non-crystalline In-Zn oxide of metal composition In:Zn = 5:1, O atom (bonded to 2 In and 1 Zn; to 3 In and 1 Zn without the defect; 3.43 Å from the defect) at an O vacancy holding one H (charge -1; as H on metal; the missing O was bonded to 4 In; nearest metals In at 2.0 Å, In at 2.2 Å, In at 2.3 Å, In at 2.4 Å and Zn at 3.3 Å) by LAK on r2SCAN geometries (remark: such values missed their lab check; a learned potential made the glass; it may ionize in a larger cell; metals trap two of the electrons, and in HSE06 such forms are almost never as stable as charge +1) -> quadrupole coupling C_Q of ¹⁷O 4.03 MHz
non-crystalline Ga-Zn oxide of metal composition Ga:Zn = 5:1, O atom (of a hydroxyl; neighbours Ga at 1.91 Å (which has 5 O), Zn at 1.91 Å (4 O); H at 0.977 Å; 0.98 Å from the defect) at interstitial H (charge -1; as a hydroxyl; nearest metals Ga at 2.3 Å, Zn at 2.4 Å, Ga at 2.6 Å, Ga at 3.1 Å and Zn at 3.2 Å) by LAK on r2SCAN geometries (remark: such values missed their lab check; a learned potential made the glass; metals trap two of the electrons) -> quadrupole coupling C_Q of ¹⁷O 7.73 MHz, field-gradient asymmetry η 0.43
amorphous multicomponent oxide with In, Ga and Zn cations in a mole ratio of 3:2:1, O atom (neighbours Ga at 1.83 Å (which has 4 O), In at 2.10 Å (6 O), In at 2.13 Å (6 O); 2.52 Å from the defect) at interstitial H (charge -1; as H on metal; nearest metals Ga at 1.7 Å, Zn at 1.7 Å, Ga at 2.4 Å, In at 2.9 Å and In at 2.9 Å) by LAK on r2SCAN geometries (remark: such values missed their lab check; a learned potential made the glass; usually not the lowest form at this charge) -> quadrupole coupling C_Q of ¹⁷O 4.52 MHz, field-gradient asymmetry η 0.79
amorphous multicomponent oxide with In, Ga and Zn cations in a mole ratio of 1:3:6, O atom (bonded to 2 In and 2 Zn; 3.20 Å from the defect) at an O vacancy (charge +2; the missing O was bonded to 1 Ga and 3 Zn; nearest metals Zn at 1.7 Å, Ga at 2.3 Å, Ga at 2.6 Å, Zn at 2.8 Å and Zn at 2.8 Å) by HSE06 on r2SCAN geometries (remark: such values missed their lab check; a learned potential made the glass; includes a lasting rearrangement of the glass) -> quadrupole coupling C_Q of ¹⁷O 1.95 MHz
non-crystalline In-Zn oxide of metal composition In:Zn = 1:5, O atom (bonded to 4 Zn; 3.73 Å from the defect) at interstitial H (charge -1; as a hydroxyl; nearest metals Zn at 2.5 Å, Zn at 2.5 Å, Zn at 2.5 Å, Zn at 2.6 Å and Zn at 3.1 Å) by HSE06 on r2SCAN geometries (remark: such values missed their lab check; a learned potential made the glass; it may ionize in a larger cell; metals trap two of the electrons, and in HSE06 such forms are almost never as stable as charge +1) -> quadrupole coupling C_Q of ¹⁷O 3.14 MHz
non-crystalline In-Zn oxide of metal composition In:Zn = 1:3, O atom (bonded to 1 In and 3 Zn; 3.27 Å from the defect) at interstitial H (charge -1; as a hydroxyl; nearest metals Zn at 2.4 Å, Zn at 2.7 Å, Zn at 2.7 Å, In at 2.8 Å and In at 2.9 Å) by HSE06 on r2SCAN geometries (remark: such values missed their lab check; a learned potential made the glass; it may ionize in a larger cell; metals trap two of the electrons, and in HSE06 such forms are almost never as stable as charge +1; includes a lasting rearrangement of the glass) -> quadrupole coupling C_Q of ¹⁷O 2.31 MHz
amorphous In-Zn oxide (In:Zn = 1:2), O atom (bonded to 2 In and 2 Zn; 3.85 Å from the defect) at interstitial H (charge -1; as H on metal; nearest metals Zn at 1.7 Å, Zn at 1.8 Å, In at 2.9 Å, Zn at 3.0 Å and Zn at 3.2 Å) by r2SCAN meta-GGA (remark: such values missed their lab check; a learned potential made the glass; usually not the lowest form at this charge) -> quadrupole coupling C_Q of ¹⁷O 1.43 MHz, field-gradient asymmetry η 0.57
amorphous Ga-Zn oxide (Ga:Zn = 1:5), O atom (bonded to 1 Ga and 2 Zn; 2.75 Å from the defect) at interstitial H (charge -1; as a hydroxyl; nearest metals Zn at 2.4 Å, Ga at 2.4 Å, Zn at 2.5 Å, Zn at 2.7 Å and Zn at 2.7 Å) by HSE06 on r2SCAN geometries (remark: such values missed their lab check; a learned potential made the glass; metals trap two of the electrons, and in HSE06 such forms are almost never as stable as charge +1; includes a lasting rearrangement of the glass; the sign means little, as η is near 1) -> quadrupole coupling C_Q of ¹⁷O -5.37 MHz
amorphous multicomponent oxide with In, Ga and Zn cations in a mole ratio of 3:1:1, O atom (bonded to 2 In and 1 Ga; 3.98 Å from the defect) at an O vacancy with one H 2.8 Å away (charge -1; as H on metal; the missing O was bonded to 3 In and 1 Ga; the metals nearest to the vacant site are Ga at 1.4 Å, In at 2.0 Å, In at 2.5 Å, In at 3.6 Å and Ga at 3.9 Å) by LAK on r2SCAN geometries (remark: such values missed their lab check; a learned potential made the glass; metals trap two of the electrons, and in HSE06 such forms are almost never as stable as charge +1) -> quadrupole coupling C_Q of ¹⁷O -2.82 MHz
amorphous In-Ga-Zn oxide (In:Ga:Zn = 10:1:1), O atom (bonded to 3 In and 1 Zn at 1.99 to 2.29 Å), defect-free, quenched sample 6 by LAK on r2SCAN geometries (remark: such values missed their lab check; a learned potential made the glass) -> quadrupole coupling C_Q of ¹⁷O 1.96 MHz
amorphous In-Zn oxide (In:Zn = 2:1), O atom (bonded to 3 In and 1 Zn at 2.04 to 2.30 Å), defect-free, quenched sample 4 by LAK on r2SCAN geometries (remark: such values missed their lab check; a learned potential made the glass) -> quadrupole coupling C_Q of ¹⁷O 2.85 MHz
amorphous In-Ga oxide (In:Ga = 1:1), O atom (bonded to 3 In and 1 Ga; to 2 In and 1 Ga without the defect; 2.39 Å from the defect) at interstitial H (charge -1; as H on metal; nearest metals Ga at 1.8 Å, In at 2.1 Å, In at 2.3 Å, In at 3.0 Å and Ga at 3.3 Å) by r2SCAN meta-GGA (remark: such values missed their lab check; a learned potential made the glass; usually not the lowest form at this charge) -> quadrupole coupling C_Q of ¹⁷O 2.27 MHz, field-gradient asymmetry η 0.34